{"formula": "ordered Ge₀.₃₇₅Si₀.₆₂₅", "sg": "R3m, no. 160", "case": "ε_[0001] = -0.8%, uniaxial", "xc": "DFT-PBEsol", "energy relative to the unstrained cell [meV/atom]": 0.694, "uniaxial stress, positive in tension [GPa]": -1.327}
{"formula": "MgCdTe2", "sg": "P-4m2", "case": "-1.2% biaxial strain in the (001) plane", "xc": "DFT-PBEsol", "energy relative to the unstrained cell [meV/atom]": 1.203, "mean in-plane stress, positive in tension [GPa]": -0.466}
{"formula": "K2NiF4-type strontium orthotitanate", "case": "under +3% shear between [100] and [001]", "xc": "DFT-PBEsol", "energy relative to the unstrained cell [meV/atom]": 2.646, "shear stress [GPa]": 2.112}
{"formula": "CdY₂Ag", "sg": "P4/mmm, no. 123", "case": "-2.4% biaxial strain parallel to (001)", "xc": "MACE-MPA-0 (machine-learned potential)", "energy relative to the unstrained cell [meV/atom]": 6.020, "mean in-plane stress, positive in tension [GPa]": -1.526}